Computed values

Crystal & Space group & Theory & Formation energy [eV/atom] \\
\hline
LaBaF$_{5}$ & C2/c & r2SCAN+U & -4.4 \\
Al$_{2}$Ga$_{2}$Rh$_{2}$Mn & R$\bar{3}$m & r²SCAN & -0.7 \\
Ir$_{3}$La$_{3}$CsSi$_{10}$ & Cmcm & r²SCAN & -0.7 \\
GaZr$_{2}$O$_{8}$As & I$\bar{4}$ & r²SCAN & -2.7 \\
CuLiRb$_{2}$SeS & Pmm2 & rev-vdW-DF2 & -0.9 \\
Li2TlMgSbSe4 & R3m & r2SCAN+rVV10 & -0.9 \\
Cr$_{3}$Bi$_{2}$O$_{12}$ & C2/c & r2SCAN+rVV10 & -1.7 \\
CsCl-type BeNi & - & r²SCAN & -0.5 \\